First-principles data

PBEsol on r2SCAN geometries gives bismuth diffusing by the vacancy mechanism in CW2 (P-31m, No. 162) (W-site substitutional–vacancy pair, vacancy also on the W site) (remark: the same calculation in r2SCAN missed its lab check) a diffusion activation energy at constant vacancy concentration of 2.09 eV.
DD-RSH-CAM predicts that a lithium dopant on a scandium site in bixbyite O3Sc2 (8a site, CN = 6 (O), d_avg = 2.12 Å) (remark: a further charge may be stable) has a maximum stable charge state of 3 e and a lowest value of q among the stable charge states of -2 e.
TASK on r2SCAN+rVV10 geometries gives a shorted MIM capacitor with a wurtzite Al0.67Sc0.33N(0001) dielectric and Pt(111) electrodes (8 cation planes, ordered alloy, rarer cation in zigzag chains, fcc Pt strained to fit, abrupt single-domain slab, top electrode terminated by an Ta plane in place of its first Pt plane, P pointing toward the top interface) (remark: not checked against measurements; an electrode reconstructed) an internal electric field along the film normal (positive along the polarization) of -0.9 MV/cm.
spin-polarized r2SCAN+rVV10 on geometries relaxed without spin predicts that a shorted capacitor of polar (Pca21) Hf0.5Zr0.5O2 (001) between O-ended RuO2(100) electrodes (10 cation planes thick, ordered alloy, rutile RuO2 strained to fit the film, abrupt single-domain model, polarization counted from cubic fluorite) (remark: the same calculation in r2SCAN+rVV10 missed its lab check; sensitive to spin; includes any change in the interface's bonding) has a change in electron barrier height on polarisation reversal (pointing away from the electrode minus towards it) of 1.75 eV.
ωB97X-D3(BJ) predicts that the gas-phase oxidative insertion of Ru(tmm)(CO)2 into SiH4 to form RuH(SiH3)(tmm)(CO)2 (tmm: trimethylenemethane) (remark: a species has a lower, rearranged form; the bond is only partly broken in the product) has a Si–H Mayer bond order in the product (broken bond) of 0.43, a Mayer bond order of the new Ru-Si bond in the product of 0.62 and a Mayer bond order of the new Ru-H bond in the product of 0.48.
r2SCAN+rVV10 predicts that α-quartz SiO2(10-10) with 7.6 vicinal silanols per nm², after adsorbing 4.6 HF per nm² (lateral cell area of 1.31 nm²) (remark: from a provisional projection) has an average Si-O back-bond ICOHP before surface modification (bonds that stay intact, surface Si that receives 1 added F) of -9.04 eV and a bond-averaged ICOHP for intact back bonds from surface Si with 1 added F to neighboring O, after modification of -9.22 eV.
r2SCAN ΔSCF on HSE06 geometries predicts that an O atom (bonded to 1 Si at 1.61 Å and 1 Zr at 1.94 Å with an angle of 136°; 2.8 Å from the defect's centre; 0.4 Å into the amorphous SiO2 from the interface) at an O vacancy (charge 0; 0.3 Å into the amorphous Hf0.5Zr0.5O2 from the interface) in a stack of amorphous Hf0.5Zr0.5O2 on an amorphous SiO2 substrate (remark: atoms' shifts narrowly missed their lab check; one small model of the interface) has an O 1s chemical shift relative to the same atom in the absence of the defect of -0.15 eV.
HSE06 gives Rh on Ga's site in Ga3AlP4 (P-43m) (an ordered alloy, with the pure elements as reservoirs) (remark: a lower state may be missing; a hybrid suits this metal reservoir poorly; not checked against measurements) an E_form at the VBM (q = +1) of 1.04 eV and an E_form at the VBM (q = 0) of 1.58 eV.
optB88-vdW//rev-vdW-DF2 gives atomic I adsorbed on Al/Cu-terminated θ-CuAl2(101) (remark: the same calculation in rev-vdW-DF2 missed its lab check on binding energies) a harmonic Gibbs free energy of adsorption at 10 Pa and 200 °C of -1.87 eV, a harmonic Gibbs free energy of adsorption at 10 Pa and 300 °C of -1.66 eV and a harmonic Gibbs free energy of adsorption at 10 Pa and 400 °C of -1.46 eV.
r²SCAN predicts that a magnesium dopant on a silicon site adjacent to a carbon vacancy defect in 4H-CSi (4H polytype, charge -1, Cs symmetry, local vibrational mode: the 2nd highest of 3, mostly of atoms other than the defect's Mg, in a phonon gap) (remark: its lab check passed, but had no case like this) has an isotopic shift Δω in the harmonic approximation (¹³C relative to ¹²C at a site 2.12 Å from the Mg of the defect) of -5.4 cm⁻¹.
r2SCAN+rVV10 on rev-vdW-DF2 geometries predicts that an ordered monolayer of the carboxylic acid C7H5F9O2 (R-COOH → RCOO* + ½ H2, R = 1H,1H,2H,2H-perfluorohexyl) on bare Mo(110) surface (packing density 3.58 molecules/nm², 1 per supercell) (remark: this kind of calculation missed its lab check; such changes were mostly too negative; a carboxylate has bent over, and binds through its carbon too) has a work function difference (coated minus uncoated) of 0.74 eV.
r²SCAN gives an Ag atom inserted into amorphous GeSe2 (q = +1, mean over supercells) (remark: a learned potential made the glass) an atoms-in-molecules charge of Ag at the migration TS of 0.41 e, a net spin moment at the transition state of migration of 0.0 μB, a nearest-neighbour distance of Ag at the migration saddle point of 2.63 Å and a saddle-point strain energy of the amorphous network during migration of 0.20 eV.
rev-vdW-DF2//r2SCAN+rVV10 predicts that the reaction AlMe3 → AlMe2* + Me* (dissociative adsorption) on Re(0001) clean surface (1.05 nm² slab cell) (remark: not checked against measurements) has an adsorption energy before reaction (negative if bound) of -1.73 eV, a reaction energy relative to the separated reactants of -2.13 eV and a ΔE_rxn from the separated reactants to the product, at the most favourable site found of -2.27 eV.
ωB97M-V/SMD//B3LYP-D4 with no outer waters predicts that the water-solvated [Sb(C2H3O2)2(OH)(H2O)] complex (seesaw, singlet, ligand bound by 2 carboxyl O; ligand, in any protonation state: acetate) has a HOMO energy level (E_HOMO) of -9.901 eV, a LUMO energy (may be a diffuse state) of 0.624 eV, a ΔG_solv (implicit solvent) of -95.4 kJ mol⁻¹ and an electric dipole moment of 4.14 D.
ωB97M-V//ωB97X-D3(BJ) predicts that the exchange reaction HfH3(CH3O)(g) + AlH3(g) → HfH4(g) + AlH2(CH3O)(g) (remark: not checked against measurements) has a molar reaction enthalpy Δ_rH at T = 298 K of 85.3 kJ mol⁻¹, a ΔG_r at 1 bar and 100 °C of 85.2 kJ mol⁻¹, a ΔG_r at 1 bar and 200 °C of 84.8 kJ mol⁻¹, a ΔG_r at 1 bar and 300 °C of 84.3 kJ mol⁻¹ and a ΔG_r at 1 bar and 400 °C of 83.7 kJ mol⁻¹.
PBEsol predicts that the B-containing (111) twin boundary of NiSi (structure type MnP, B in interstitial positions) (areal solute density 0.88 atoms/nm²) (remark: not checked against measurements) has a most-stable-site segregation energy, bulk NiSi same-site reference, negative when bound of -1.73 eV.
ωB97M-V/SMD//B3LYP-D4 with no outer waters predicts that aqueous [ScCl(H2O)5]²⁺ (octahedral, singlet) has a HOMO energy level (E_HOMO) of -10.854 eV, a LUMO energy (may be a diffuse state) of 0.290 eV, a ΔG_solv (implicit solvent) of -980.6 kJ mol⁻¹ and a dipole moment in the center-of-mass frame of 17.03 D.
ωB97M-V/SMD//B3LYP-D4 predicts that In–O bond cleavage in In(OH)2(H2O)-OIn(OH)2(H2O) (a cluster model of In2O3) by H3PO4 in aqueous solution (3 additional explicit water molecules, 1 M etchant, pathway in which the metal first binds the incoming group) (remark: this method missed its lab check; includes the metal's uptake of water; the metal may hold too few waters; forms with a further bridge, which can be much lower, were left out) has a complexation free energy at 25 °C (reactant complex minus separated reactants) of -96.0 kJ mol⁻¹, a ΔG_TS1 relative to the sum of the isolated reactants (In–O bond making, T = 25 °C) of -85.5 kJ mol⁻¹, a free energy of intermediate 1 (bond not yet cleaved, new ligand other than water bound to the metal) at 25 °C with respect to the separated reactants of -126.2 kJ mol⁻¹, a relative Gibbs energy of TS2 (In-O formation and H transfer, 25 °C, separated reactants = 0) of -105.9 kJ mol⁻¹, a ΔG of the second intermediate vs. separated reactants (bond intact, new ligand other than H2O on the metal, 25 °C) of -119.0 kJ mol⁻¹ and a TS3 free energy vs. free reactants (In-O bond rupture, 25 °C) of -80.2 kJ mol⁻¹.
r2SCAN with semicore states predicts that an In atom (bonded to 6 O at 2.12 to 2.30 Å) (the higher in coupling of 2 such) in amorphous oxide with a metal composition of In:Ga:Zn = 2:1:3 (non-defective cell, melt-quench realization 3) (remark: such values missed their lab check, which had only other elements; a learned potential made the glass) has a C_Q (e²qQ/h) of ¹¹⁵In of 229 MHz.
HSE06 gives an O atom (bonded to 3 Hf at 2.06 to 2.22 Å; 2.2 Å from the defect's centre; 2.2 Å into the amorphous HfO2 from the interface) at an O vacancy with added H (charge +1; 1.2 Å into the amorphous HfO2 from the interface) in a stack of amorphous HfO2 on amorphous SiO2 (remark: one small model of the interface) an oxygen partial atomic charge (IAO scheme, ground state) of -0.79 e.
r²SCAN predicts that the metal with the most spin at an O vacancy holding one H (charge 0; with one electron trapped on metals) in amorphous In-Ga-Zn oxide (In:Ga:Zn = 2:1:1) (remark: not checked against measurements; a learned potential made the glass; this method's Ga and In couplings were 30 to 70% too small in two measured radicals; the isotropic part lacks core polarization; such forms are almost never the stable ones; some sites may ionize in a larger cell; some sites ionize in HSE06; some sites have a separate and much higher structure than the next lower charge's) has an average Fermi contact coupling A_iso of ⁶⁹Ga over the 5 sites where that is Ga of 2054 MHz, a minimum ⁶⁹Ga A_iso over 5 sites where that is Ga of 971 MHz, a highest isotropic hyperfine coupling of gallium-69 over 5 sites where that is Ga of 2781 MHz and an A_iso of ⁶⁹Ga, 1σ scatter over 5 sites where that is Ga of 739 MHz.
binary-encounter-Bethe (BEB) theory on Hartree-Fock orbitals with an ωB97M-V threshold predicts that gaseous Sc(NHMe)3 (name: tris(methylamido)scandium) (remark: not checked against measurements) has a maximum total electron-impact ionization cross section of 19.6 Å² and an energy of the electron-impact ionisation cross-section maximum of 76 eV.
LAK on r2SCAN geometries gives an O atom (bonded to 2 In and 2 Zn at 1.99 to 2.19 Å) in amorphous In-Zn oxide (In:Zn = 1:2) (defect-free, quenched sample 3) (remark: such values missed their lab check; a learned potential made the glass) a ¹⁷O C_Q of -2.75 MHz.
rev-vdW-DF2 predicts that the reaction Cu(hfac)2(g) + 4 Al(CH3)2Cl(g) → CuAl(s) + 2 Al(hfac)Cl2(g) + Al(CH3)3(g) + 5 CH3(g) (hfac: hexafluoroacetylacetonate) (remark: this method missed its lab check, putting depositions too far uphill) has a ΔE_elec of reaction of 4.33 eV, a ΔG at 200 °C with each gas at 1 bar of 2.30 eV, a ΔG at 300 °C with each gas at 1 bar of 1.95 eV and a ΔG at 400 °C with each gas at 1 bar of 1.62 eV.